Simulation summary

Within PBEsol+DMFT, VCsBr6 (space group C2/m, no. 12) (on the lattice of CsVCl6) is found to have a largest screened d-shell local moment in the paramagnetic phase of 0.239 μ_B, a max. d-shell μ_inst of 1.689 μ_B and a quasiparticle mass enhancement of 1.181.

Pt2V (space group Cmcm, no. 63) was studied in PBEsol+DMFT, where its largest screened d-shell local moment in the paramagnetic phase equals 0.422 μ_B, its max. d-shell μ_inst equals 1.925 μ_B and its quasiparticle mass enhancement equals 1.308.

MoMnIrGe (space group Imm2) was studied in PBEsol+DMFT, where its largest screened d-shell local moment in the paramagnetic phase equals 2.804 μ_B and its max. d-shell μ_inst equals 3.117 μ_B.

Within PBEsol+DMFT, B2 MnNi (space group Pm-3m, no. 221) is found to have a largest screened d-shell local moment in the paramagnetic phase of 3.637 μ_B and a max. d-shell μ_inst of 3.769 μ_B.

Ga2Mn2YC (space group P4/mmm, no. 123) (-3% uniaxial strain along [100], other dimensions held) was studied in PBEsol+DMFT, where its largest screened d-shell local moment in the paramagnetic phase equals 1.351 μ_B, its max. d-shell μ_inst equals 2.320 μ_B and its quasiparticle mass enhancement equals 2.599.

Within PBEsol+DMFT, Fe3Ni2 (space group Immm, no. 71) is found to have a largest screened d-shell local moment in the paramagnetic phase of 2.010 μ_B and a max. d-shell μ_inst of 2.470 μ_B.

Within PBEsol+DMFT, Zn3CoN (space group P4/mmm) (+2% uniaxial strain along [001]) is found to have a largest screened d-shell local moment in the paramagnetic phase of 0.467 μ_B, a max. d-shell μ_inst of 1.447 μ_B and a quasiparticle mass enhancement of 1.759.

Within PBEsol+DMFT, cubic perovskite MoBaO3 (space group Pm-3m, no. 221) (+3.6% biaxial strain in the (001) plane) is found to have a largest screened d-shell local moment in the paramagnetic phase of 0.779 μ_B, a max. d-shell μ_inst of 1.853 μ_B and a quasiparticle mass enhancement of 1.822.

Within PBEsol+DMFT, Zn2NiSi (space group I4/mmm, no. 139) (on the lattice of NiCu2Si) is found to have a largest screened d-shell local moment in the paramagnetic phase of 0.050 μ_B, a max. d-shell μ_inst of 0.904 μ_B and a quasiparticle mass enhancement of 1.079.

titanium monoarsenide (TiAs) (space group P-6m2, no. 187) (-3% biaxial strain in the (0001) plane) was studied in PBEsol+DMFT, where its largest screened d-shell local moment in the paramagnetic phase equals 0.299 μ_B, its max. d-shell μ_inst equals 1.630 μ_B and its quasiparticle mass enhancement equals 1.256.

TiCoAl2 (space group P4/mmm) was studied in PBEsol+DMFT, where its largest screened d-shell local moment in the paramagnetic phase equals 0.445 μ_B, its max. d-shell μ_inst equals 1.648 μ_B and its quasiparticle mass enhancement equals 1.515.

Rh2SrGeAs (space group Fmm2, no. 42) was studied in PBEsol+DMFT, where its largest screened d-shell local moment in the paramagnetic phase equals 0.067 μ_B, its max. d-shell μ_inst equals 1.175 μ_B and its quasiparticle mass enhancement equals 1.083.

ZnNiP (space group P4/nmm) was studied in PBEsol+DMFT, where its largest screened d-shell local moment in the paramagnetic phase equals 0.043 μ_B, its max. d-shell μ_inst equals 0.957 μ_B and its quasiparticle mass enhancement equals 1.175.

Within PBEsol+DMFT, Co2CuScC (space group P4/mmm, no. 123) is found to have a largest screened d-shell local moment in the paramagnetic phase of 0.262 μ_B, a max. d-shell μ_inst of 1.431 μ_B and a quasiparticle mass enhancement of 1.399.

Within PBEsol+DMFT, copper(II) niobate (CuNb2O6) (space group P-1, no. 2) (remark: not the ground state) is found to have a largest screened d-shell local moment in the paramagnetic phase of 0.843 μ_B and a max. d-shell μ_inst of 0.941 μ_B.

Within PBEsol+DMFT, AlMoSi (space group P3212, no. 153) is found to have a largest screened d-shell local moment in the paramagnetic phase of 0.148 μ_B, a max. d-shell μ_inst of 1.730 μ_B and a quasiparticle mass enhancement of 1.109.